crystal	functional	remark	result
InAs/Al0.5625Ga0.4375As0.375Sb0.625 on InP(001)	HSE06 + SOC	-	conduction band offset ΔEc (positive if lower in the first layer) 1.21 eV; valence band offset ΔEv (positive if lower in the second layer) -0.163 eV; computed band gap Eg of the first layer 0.319 eV; computed band gap Eg of the second layer 1.37 eV
interface of GaSb0.6875P0.3125 with Al0.9375In0.0625P, coherently strained to (110)-oriented In0.0816Ga0.9184As	HSE06 + SOC	-	conduction band offset ΔEc (positive if lower in the first layer) -0.121 eV; valence band offset ΔEv (positive if lower in the second layer) 1.61 eV; computed band gap Eg of the first layer 0.518 eV; computed band gap Eg of the second layer 2.01 eV
interface of In0.8125Ga0.1875As0.5625P0.4375 with In0.5Al0.5As0.75P0.25, coherently strained to (001)-oriented InP	HSE06 + SOC	-	conduction band offset ΔEc (positive if lower in the first layer) 0.524 eV; valence band offset ΔEv (positive if lower in the second layer) 0.184 eV; computed band gap Eg of the first layer 0.880 eV; computed band gap Eg of the second layer 1.59 eV
interface of GaSb0.5As0.5 with AlAs, coherently strained to (001)-oriented In0.048Ga0.952As	HSE06 + SOC	-	conduction band offset ΔEc (positive if lower in the first layer) -0.116 eV; valence band offset ΔEv (positive if lower in the second layer) 1.29 eV; computed band gap Eg of the first layer 0.804 eV; computed band gap Eg of the second layer 1.98 eV
interface of AlP0.375As0.625 with ZnSe, coherently strained to (110)-oriented Ge	HSE06 + SOC	this method failed a lab check: barrier for electrons	conduction band offset ΔEc (positive if lower in the first layer) -0.0439 eV
interface of Hg0.6875Zn0.3125Se0.25Te0.75 with Hg0.375Cd0.625Se0.625Te0.375, coherently strained to (001)-oriented CdTe	HSE06 + SOC	a layer has next to no gap	conduction band offset ΔEc (positive if lower in the first layer) 0.0378 eV; valence band offset ΔEv (positive if lower in the second layer) 0.306 eV; computed band gap Eg of the first layer 0.0489 eV; computed band gap Eg of the second layer 0.393 eV
interface of Ga0.4375In0.5625As with In0.1875Al0.75Ga0.0625As0.6875Sb0.3125, coherently strained to (001)-oriented InP	HSE06 + SOC	-	conduction band offset ΔEc (positive if lower in the first layer) 0.982 eV; valence band offset ΔEv (positive if lower in the second layer) 0.0315 eV; computed band gap Eg of the first layer 0.601 eV; computed band gap Eg of the second layer 1.61 eV
interface of CaGe0.5Zr0.5O3 with PbTiO3, coherently strained to (001)-oriented CaGe0.5Zr0.5O3	a dielectric-dependent hybrid + SOC	this method failed a lab check: barrier for electrons	conduction band offset ΔEc (positive if lower in the first layer) -2.49 eV
interface of Cd0.8125Zn0.1875Te with Mg0.5Cd0.5Te, coherently strained to (001)-oriented Zn0.125Cd0.875Te	HSE06 + SOC	-	conduction band offset ΔEc (positive if lower in the first layer) 0.421 eV; valence band offset ΔEv (positive if lower in the second layer) 0.336 eV; computed band gap Eg of the first layer 1.33 eV; computed band gap Eg of the second layer 2.09 eV
interface of β-Ga1.75In0.25O3 with β-Al0.75In0.5Ga0.75O3, coherently strained to (−201)-oriented β-Ga1.75In0.25O3	a dielectric-dependent hybrid + SOC	-	conduction band offset ΔEc (positive if lower in the first layer) 0.314 eV; computed band gap Eg of the first layer 4.76 eV; computed band gap Eg of the second layer 4.96 eV
interface of Cd0.3125Hg0.6875Te with Hg0.375Cd0.625Se0.5625Te0.4375, coherently strained to (001)-oriented CdTe	HSE06 + SOC	-	conduction band offset ΔEc (positive if lower in the first layer) 0.0153 eV; valence band offset ΔEv (positive if lower in the second layer) 0.295 eV; computed band gap Eg of the first layer 0.105 eV; computed band gap Eg of the second layer 0.416 eV
interface of InAs with Al0.5In0.5As, coherently strained to (001)-oriented In0.75Al0.25As	HSE06 + SOC	-	conduction band offset ΔEc (positive if lower in the first layer) 0.658 eV; valence band offset ΔEv (positive if lower in the second layer) 0.276 eV; computed band gap Eg of the first layer 0.316 eV; computed band gap Eg of the second layer 1.25 eV
interface of Ga0.1875In0.8125As with In0.0625Al0.3125Ga0.625As0.125Sb0.875, coherently strained to (001)-oriented InP	HSE06 + SOC	-	conduction band offset ΔEc (positive if lower in the first layer) 1.07 eV; valence band offset ΔEv (positive if lower in the second layer) -0.559 eV; computed band gap Eg of the first layer 0.421 eV; computed band gap Eg of the second layer 0.933 eV
interface of GaSb0.625As0.375 with Al0.75In0.25As, coherently strained to (001)-oriented In0.215Ga0.785As	HSE06 + SOC	-	conduction band offset ΔEc (positive if lower in the first layer) 0.129 eV; valence band offset ΔEv (positive if lower in the second layer) 1.08 eV; computed band gap Eg of the first layer 0.722 eV; computed band gap Eg of the second layer 1.94 eV
interface of PbTiO3 with NaSb0.75Ta0.25O3, coherently strained to (001)-oriented NaNbO3	a dielectric-dependent hybrid + SOC	this method failed a lab check: barrier for electrons	conduction band offset ΔEc (positive if lower in the first layer) 0.150 eV
interface of In0.0625Ga0.9375As0.6875P0.3125 with AlP, coherently strained to (001)-oriented GaAs	HSE06 + SOC	-	conduction band offset ΔEc (positive if lower in the first layer) -0.399 eV; valence band offset ΔEv (positive if lower in the second layer) 0.811 eV; computed band gap Eg of the first layer 1.47 eV; computed band gap Eg of the second layer 1.89 eV